When a F dopant on an O site in Au2Sr4BaO8 (I4/mmm) is calculated with r2SCAN with HSE06 band edges, the (−/+) charge transition level above the VBM is 1.73 eV and the (−/+) charge transition level below the CBM is 1.29 eV. We ran HSE on B on Si's site next to C on Si's site in α-quartz SiO2 (P3221) and found that its complex binding energy for B_Si⁰ + C_Si⁰ -> (B_Si–C_Si)⁰ (> 0 is attractive) is 1.00 eV and its complex binding energy for B_Si⁻ + C_Si⁰ -> (B_Si–C_Si)⁻ (> 0 is attractive) is -0.16 eV. When AuNb2S6 (C2/m) is calculated with r2SCAN+rVV10, the calculated Eg (monolayer) is 0.00 eV. We ran r²SCAN on a PbZr2C(0001) slab (P63/mmc) (Zr termination above C) and found that its vacuum work function is 4.49 eV. When the complex formed by a C dopant on an O site and a Ga dopant on an Al site in alpha-Al2O3 is calculated with PBE0, the complex binding energy for C_O⁰ + Ga_Al⁰ -> (C_O–Ga_Al)⁰ (> 0 is attractive) is 0.30 eV. We ran r2SCAN+rVV10 with HSE06 band edges on O on F's site in AsSF (P21/m) (remark: further charges may be stable) and found that its no. of unpaired e⁻ (charge 0) is 1 and its no. of unpaired e⁻ (charge -1) is 0.00. When interstitial Cu diffusion in enargite-type Cu3PS4 (ion charge: 1, path: the easiest that leads in all three directions) is calculated with r2SCAN on a learned potential's paths, the activation energy for migration in all three dimensions is 0.21 eV. When a TiSrO3(110) slab (P4mm) (a half-occupied layer of O termination above SrTiO) is calculated with r²SCAN, the displacement of surface oxygen atoms away from the middle of the slab is -0.34 Å.